{"compound": "YPdNiIn", "system": "(110) thin film, approx. thickness 9 Å, Pb instead of the outermost In", "method": "optB88-vdW", "near-Fermi-level density of states (DOS, window half-width ≈ 0.2 eV) [states/eV per atom]": 0.705}
{"compound": "B13C2", "space_group": "R-3m", "method": "DFT-PBEsol", "near-Fermi-level density of states (DOS, window half-width ≈ 0.4 eV) [states/eV per atom]": 0.219}
{"compound": "ScZrSe", "system": "(101) thin film, thickness: approx. 10 Å, indexing: ordered cell", "method": "DFT-PBEsol", "unit cell dimension a [Å]": 3.772, "lattice constant b [Å]": 9.603, "mean nearest-neighbour distance [Å]": 2.681, "z_max − z_min of the atomic positions [Å]": 9.224}
{"compound": "HfPt2S6", "space_group": "R-3", "system": "sheet, 3 layers", "method": "HISS+SOC", "computed direct band gap [eV]": 2.808, "direction-averaged hole mass mh (harmonic mean) [m0]": 0.731}
{"compound": "wolframite-type GaTaO4", "method": "DFT-PBEsol", "bulk modulus [GPa]": 212}
{"compound": "Ba2AlSnAs", "space_group": "P21/m", "method": "MACE-MPA-0 (machine-learned potential)", "modulus of rigidity (Hill average) [GPa]": 12.84, "aggregate Young's modulus Y (VRH) [GPa]": 32.74, "Hill-averaged Poisson ratio": 0.275, "longitudinal sound velocity vl (polycrystalline) [km s⁻¹]": 3.030, "aggregate shear-wave velocity VS [km s⁻¹]": 1.688, "Debye temperature derived from elastic moduli [K]": 168.7}
{"compound": "orthorhombic Ba2Pt3PdGa4", "space_group": "C222, No. 21", "method": "r2SCAN+SOC", "near-Fermi-level density of states (DOS, window half-width ≈ 0.4 eV) [states/eV per atom]": 0.505}
{"compound": "monoclinic Hf6CN5", "space_group": "C2/m, No. 12", "method": "DFT-PBEsol", "formation enthalpy [eV/atom]": -1.8}
{"compound": "orthorhombic Y3Ir(010) slab", "space_group": "Pnma, No. 62", "system": "film thickness 4.6 Å", "method": "optPBE-vdW", "remark": "doubtful: it includes the strain energy of another functional's geometry", "γ_surf [J m-2]": 1.0}
{"compound": "triclinic LiFeO3", "space_group": "P1, No. 1", "system": "Ru_Fe center (site 2 of 2), 1/6 substitution", "method": "DFT-r2SCAN", "remark": "not the ground state; doubtful", "substitution energy [eV]": 0.8}
{"compound": "orthorhombic Sr2Zn3InAl4", "space_group": "C222, No. 21", "system": "Ga_Zn center (4-fold site), 1/9 substitution", "method": "DFT-PBEsol", "remark": "doubtful", "substitution energy [eV]": -0.2}
{"compound": "Ba3Sr3BiSb2Cl3", "space_group": "Cm", "method": "LAK", "direction-averaged hole mass mh (harmonic mean) [m0]": 0.643}
{"compound": "Sc2S2Se", "space_group": "Immm", "system": "(100) surface, 3.7 Å film", "method": "rev-vdW-DF2", "computed band-gap energy [eV]": 1.4}
{"compound": "Ba3As2P", "space_group": "P-62m", "system": "neutral P vacancy, 36-atom cell, from the pure elements", "method": "SevenNet-l3i5+D3(BJ) (machine-learned potential)", "E_form [eV]": 1.7}
{"compound": "rhombohedral KNbO3", "space_group": "R3m, No. 160", "system": "Mn_Nb center, 1/7 substitution", "method": "WC", "remark": "doubtful: it includes the strain energy of another functional's geometry", "substitution energy [eV]": 6.3}
{"compound": "cubic ScTiIrCo", "space_group": "F-43m, No. 216", "system": "neutral Va_Ir center, 32-atom cell, μi = μi(pure element)", "method": "GAM", "remark": "doubtful: it includes the strain energy of another functional's geometry", "E_form [eV]": 2.7}
{"compound": "orthorhombic SrZnGa2(001) slab", "space_group": "Cmcm, No. 63", "system": "film thickness 6.7 Å", "method": "DFT-HSE06", "remark": "doubtful: it includes the strain energy of another functional's geometry", "γ_surf [J m-2]": 0.6}
{"compound": "V4NiGa", "space_group": "Cmmm", "system": "(100) surface, 3.9 Å film", "method": "DFT (LDA)", "near-Fermi-level density of states (DOS, window half-width ≈ 0.2 eV) [states/eV per atom]": 1.349}
{"compound": "Pt", "system": "(111) thin film, approx. thickness 9 Å, Pd instead of the outermost Pt", "method": "DFT (LDA)", "work function φ [eV]": 5.6}
{"compound": "tetragonal Ge3N4", "space_group": "I41/amd, No. 141", "method": "DFT-r2SCAN", "unit cell dimension a [Å]": 5.810, "cell length c [Å]": 8.213}
{"compound": "tetragonal SrMg2AuGa", "space_group": "I4mm, No. 107", "system": "neutral Au_Ga center, 25-atom cell, μi = μi(pure element)", "method": "OFR2", "remark": "doubtful: it includes the strain energy of another functional's geometry", "E_form [eV]": -0.7}
{"compound": "orthorhombic Cr3MoFe2", "space_group": "Amm2, No. 38", "method": "DFT-PBEsol", "crystallographic density Dx [g/cm³]": 8.556, "mean nearest-neighbour distance [Å]": 2.438, "unit cell dimension a [Å]": 2.928, "lattice constant b [Å]": 3.981, "cell length c [Å]": 12.11, "mean interatomic distance between chromium and its 8 nearest neighbouring atoms [Å]": 2.479}
{"compound": "ilmenite-type ZnSiO3", "space_group": "#148", "system": "substitutional B impurity at the Zn site, 1 out of 8", "method": "DFT-r2SCAN", "computed width of the largest electronic gap close to EF [eV]": 4.295, "computed ε(lowest unoccupied) − ε(highest occupied) [eV]": 0.000}
{"compound": "tetragonal LiPdH(110) slab", "space_group": "P4/mmm, No. 123", "system": "film thickness 21.4 Å", "method": "DFT-PBEsol", "near-Fermi-level density of states (DOS, window half-width ≈ 0.2 eV) [states/eV per atom]": 0.145}
{"compound": "rock-salt ScSe", "space_group": "Fm-3m", "system": "Cl substituting for Se, 1 in 16", "method": "PET-MAD-S 1.6 (machine-learned potential)", "substitution energy [eV]": 1.1}
{"compound": "orthorhombic ZrMo2VS8", "space_group": "Imm2, No. 44", "system": "In_Mo center, 1/4 substitution", "method": "DFT-PBEsol", "near-Fermi-level density of states (DOS, window half-width ≈ 0.4 eV) [states/eV per atom]": 0.661, "net spin magnetization integrated over the cell [Bohr magnetons]": 0.000, "largest local spin magnetic moment μ_spin [Bohr magnetons]": 0.000}
{"compound": "monoclinic Al2InGaN4", "space_group": "Cm, No. 8", "method": "DFT-PBEsol", "remark": "doubtful: it relaxed to a cell whose proportions differ from the given one's by over 8%", "formation enthalpy [eV/atom]": -0.9}
{"compound": "orthorhombic Zn6Cd2SeTe7", "space_group": "Pmm2, No. 25", "method": "DFT-HSE06", "computed band-gap energy [eV]": 1.5}
{"compound": "tetragonal CaMnSb2", "space_group": "P4/nmm, No. 129", "method": "r2SCAN+rVV10", "remark": "not the ground state; doubtful", "near-Fermi-level density of states (DOS, window half-width ≈ 0.4 eV) [states/eV per atom]": 0.467}
{"compound": "Sr4Pb4S4Te3Se", "space_group": "R3m", "method": "DFT-r2SCAN", "electron effective mass m* [m0]": 0.25}
{"compound": "ZrTiAg", "system": "(100) thin film, approx. thickness 9 Å, Li instead of the outermost Ag", "method": "DFT (LDA)", "near-Fermi-level density of states (DOS, window half-width ≈ 0.2 eV) [states/eV per atom]": 1.222, "spin polarization near the Fermi level [%]": 8.23, "largest local spin magnetic moment μ_spin [Bohr magnetons]": 0.983}
{"compound": "Ti2Al", "space_group": "Pnma", "system": "(010) surface, 9.0 Å film", "method": "MS-B86bl", "near-Fermi-level density of states (DOS, window half-width ≈ 0.2 eV) [states/eV per atom]": 1.147}